Simulation summary

Calculations on Rb3Cs3Cd6AsP5 [P31m] (ε = -2.25% along [1-100], all other strain components zero) with revPBE0 yield a theoretical energy band gap of 1.54 eV.
With SevenNet-l3i5 (machine-learned potential), we obtain for Ni2CuSn [Fm-3m] (ε = +1.5% along [001], all other strain components zero) a strain energy of 1.318 meV per atom and a uniaxial tensile stress (negative in compression) of 2.063 GPa.
With GW (G0W0 from r2SCAN), we obtain for KVBr6 [F-43m] a theoretical lowest direct band-gap energy E_dir of 1.891 eV and a median optical transition energy of 3.567 eV.
With HSE06 hybrid DFT, we obtain for Ac2HfN2Se2 [I4/mmm] a theoretical energy band gap of 2.04 eV.
With r2SCAN meta-GGA, we obtain for Zr2TaNbGe2 [Immm] (+2.4% (001) biaxial strain) a unit cell dimension a of 3.939 Å, a cell parameter along the b axis of 3.985 Å, a unit-cell parameter c of 14.74 Å, a ρ of 8.635 g/cc, an average nearest-neighbor distance of 2.803 Å and a min. Zr–1NN distance of 2.815 Å.
Calculations on CoIr2Si4 [C2/m] with SevenNet-l3i5 (machine-learned potential) yield an atomic volume of 14.0 Å³ per atom.
With vdW-DF-C09, we obtain for CaPtGa6 [P4/mmm] (-0.5% (001) biaxial strain) a D(E) averaged from about 0.2 eV below to about 0.2 eV above EF of 0.284 states/eV per atom.
Calculations on Ta2MoS4Se2 [P-6m2] with HSE06 hybrid DFT yield a theoretical energy band gap of 0.00 eV.